compound & space group & method & result \\
\hline
Sr$_8$Sb$_5$I & I$\bar{4}$ & r²SCAN+rVV10 & nearest neighbours (Sr–Sb) 3.26 Å; nearest neighbours (Sr–I) 3.46 Å \\
Y$_3$Rh$_9$Sn$_3$Ge$_2$ & P$\bar{6}$2m & r2SCAN meta-GGA & nearest neighbours (Rh–Ge) 2.45 Å; nearest neighbours (Rh–Sn) 2.72 Å; nearest neighbours (Y–Rh) 2.89 Å \\
La$_{10}$NiSb$_5$ & Pmc2$_1$ & r²SCAN+rVV10 & nearest neighbours (La–Ni) 2.78 Å; nearest neighbours (La–Sb) 3.13 Å \\
Sc6CoAg2 & Amm2 & r2SCAN meta-GGA & nearest neighbours (Sc–Co) 2.54 Å; nearest neighbours (Sc–Ag) 2.87 Å \\
Ta$_3$SeBr$_6$Cl & P3m1 & r²SCAN+rVV10 & nearest neighbours (Ta–Se) 2.51 Å; nearest neighbours (Ta–Br) 2.55 Å; nearest neighbours (Ta–Cl) 2.71 Å \\
SrGeWO6 & P312 & r2SCAN meta-GGA & nearest neighbours (Ge–O) 1.90 Å; nearest neighbours (W–O) 1.92 Å; nearest neighbours (Sr–O) 2.55 Å \\
RhPt$_3$Ga$_2$ & Pmc2$_1$ & r2SCAN meta-GGA & nearest neighbours (Pt–Ga) 2.52 Å; nearest neighbours (Rh–Ga) 2.54 Å \\
Ra$_2$SrCl$_6$ & Immm & r²SCAN+rVV10 & nearest neighbours (Sr–Cl) 3.03 Å; nearest neighbours (Ra–Cl) 3.21 Å \\